First-principles data

formula & symmetry & system & theory & remark & energy of formation [eV] \\
\hline
B1 Ba2 Ge2 Ir2 & No. 12 & neutral missing B atom (v(B)), 28-atom supercell, elemental reference states & r2SCAN+SOC & doubtful: it includes the strain energy of another functional's geometry & 1.7 \\
In4 Ir3 Rh1 & No. 139 & neutral antisite In on the Ir sublattice (In(Ir)) (14-fold site), 32-atom supercell, elemental reference states & r²SCAN & - & 1.9 \\
Ge4 Ni7 & No. 187 & neutral antisite Ni on the Ge sublattice (Ni(Ge)) (10-fold site), Ni-rich environment, 33 atoms per supercell & LDA & doubtful: it includes the strain energy of another functional's geometry & -0.3 \\
Co3 Ru3 W2 & No. 187 & neutral missing Co atom (v(Co)), 24-atom supercell, elemental reference states & HSE06 & doubtful: it includes the strain energy of another functional's geometry & 1.9 \\
Al6 As5 Sb1 & No. 21 & neutral antisite As on the Al sublattice (As(Al)) (next to 3 As and 1 Sb), 24-atom supercell, elemental reference states & PET-OMat-S (machine-learned potential) & - & 1.8 \\
Mg15 Si1 & No. 187 & neutral missing Mg atom (v(Mg)) (site 2 of 5), Si-rich environment, 48 atoms per supercell & MACE-MPA-0 (machine-learned potential) & - & 0.8 \\
Ta6CoC3S6 & C2/m & neutral C vacancy (site 1 of 2), 32-atom cell, from the pure elements & r²SCAN & - & 2.4 \\
Ag1 Al2 Sc2 & No. 127 & neutral antisite Ag on the Sc sublattice (Ag(Sc)), 30-atom supercell, elemental reference states & mBEEF & doubtful: it includes the strain energy of another functional's geometry & 1.2 \\
FeRh2Pt & P4/mmm & neutral Rh vacancy, 32-atom cell, from the pure elements & r²SCAN & - & 1.9 \\
Pd2 Pt9 Sb1 & No. 123 & neutral missing Pd atom (v(Pd)), 24-atom supercell, elemental reference states & r²SCAN & - & 0.7 \\
Pt1 Sn3 Sr3 & No. 2 & neutral missing Sr atom (v(Sr)) (15-fold site), 28-atom supercell, elemental reference states & SevenNet-0 (machine-learned potential) & - & 2.2 \\
B1 S4 Sr1 Y1 & No. 11 & neutral antisite S on the B sublattice (S(B)), 28-atom supercell, elemental reference states & PBEsol & - & 3.6 \\
MgCd4Se2Te3 & Cm & neutral Te-on-Cd antisite (site 4 of 4), 30-atom cell, from the pure elements & r²SCAN & - & 2.7 \\
Al1 Nb1 Rh2 & No. 123 & neutral missing Al atom (v(Al)), 32-atom supercell, elemental reference states & PBEsol & - & 3.8 \\
Zn7Al & P-6m2 & neutral Zn vacancy (site 2 of 3), 48-atom cell, Zn-rich & LDA & doubtful: it includes the strain energy of another functional's geometry & 0.4 \\
Hf1 Se3 & - & neutral missing Hf atom (v(Hf)) in a sheet, Hf-rich environment, 32 atoms per supercell & LDA & doubtful: it includes the strain energy of another functional's geometry & 6.8 \\
Ag1 Pd3 S4 & No. 84 & neutral interstitial S (Sᵢ), 32-atom supercell, elemental reference states & r²SCAN & - & 1.4 \\
Cd1 O6 Sn1 Zn3 & No. 160 & neutral missing O atom (v(O)) (next to 4 Zn), 33-atom supercell, elemental reference states & r2SCAN+D3(BJ) & - & 3.0 \\
Cd1 S1 & No. 160 & neutral missing S atom (v(S)) (site 3 of 4), Cd-rich environment, 32 atoms per supercell & r2SCAN+SOC & doubtful: it includes the strain energy of another functional's geometry & 1.5 \\
Pd2 Pt9 Zn1 & No. 123 & neutral missing Pt atom (v(Pt)) (site 3 of 4), 48-atom supercell, elemental reference states & HSE06 & doubtful: it includes the strain energy of another functional's geometry & 1.4 \\
Mo2 Ta1 Ti1 & No. 99 & neutral antisite Ti on the Mo sublattice (Ti(Mo)) (8-fold site), 32-atom supercell, elemental reference states & PET-MAD-S 1.6 (machine-learned potential) & - & 0.0 \\
Al1 Ga6 N3 P4 & No. 160 & neutral missing N atom (v(N)) (site 2 of 3), 56-atom supercell, elemental reference states & PBEsol & doubtful & 2.3 \\
Ga3 Mg1 & No. 139 & neutral missing Ga atom (v(Ga)) (site 1 of 2), Mg-rich environment, 36 atoms per supercell & PBEsol & - & 0.3 \\
ordered Cs₀.₅K₀.₅InI₂ & No. 10 & neutral missing In atom (v(In)) (site 1 of 2), 32-atom supercell, elemental reference states & N12 & doubtful: it includes the strain energy of another functional's geometry & 0.8 \\